| compound | symmetry | case | theory | result |
|---|---|---|---|---|
| ordered Hf0.5Zr0.5CO4 | #119 | P = 6 GPa | PBEsol | length of lattice vector a 6.315 Å; unit-cell edge length c 5.419 Å; calculated density 6.481 g/cm^3; mean distance to the closest neighbouring atom 1.513 Å; minimum first-shell coordination distance d_min of O 1.390 Å; maximum first-shell bond length around oxygen 1.391 Å |
| Co3Cu3Cd2N2 | #115 | - | PBE | length of lattice vector a 3.898 Å; unit-cell edge length c 7.856 Å; calculated density 8.629 g/cm^3; mean distance to the closest neighbouring atom 2.101 Å; minimum first-shell coordination distance d_min of Co 1.896 Å; maximum first-shell bond length around cobalt 1.949 Å |
| TiFe3Co2 | #65 | - | EAM (force field) | atomic volume 12 A^3/atom |
| ordered Na0.5Li0.5NbO3 | #146 | - | LDA | atomic volume 11 A^3/atom |
| Mg3CTe | #221 | biaxially strained by +1.6% in the (001) plane, cell otherwise fixed | PBE0@PBE | theoretical Eg^dir 2.031 eV |
| WPI | - | freestanding sheet, under an in-plane biaxial strain of +3% | r2SCAN | lowest Γ-point phonon frequency excluding acoustic modes (imaginary reported as negative) 70.45 1/cm |
| NbMo5IrPt | #25 | - | PET-OMat-S (machine-learned potential) | atomic volume 16 A^3/atom |
| Al4N3As | #25 | at the lattice parameters of Ga4N3As | PBE | mean distance to the closest neighbouring atom 2.043 Å; average distance from the Al site to its first coordination shell 2.009 Å |
| cubic CsCaCl3 | - | - | LDA | atomic volume 29 A^3/atom |
| HfN | #194 | - | PBE | lowest Γ-point phonon frequency excluding acoustic modes (imaginary reported as negative) 124.9 1/cm |
| Si3CGe2 | #8 | - | PBEsol | atomic volume 17 A^3/atom |
| B2 RuSi | - | uniaxially strained by -1.5% along [001] | RPBE | lowest Γ-point phonon frequency excluding acoustic modes (imaginary reported as negative) 223.7 1/cm |